Computed values

Calculations on the (13 11 -1) surface of copper (space group Fm-3m, #225) (unreconstructed, vicinal to (110)) with RPBE on rescaled PBEsol geometries (remark: not checked against measurements) yield a WF of 4.17 eV.